Simulation summary

CoNi4Zn2Si8 [R-3m] by r2SCAN -> computed band gap 0.00 eV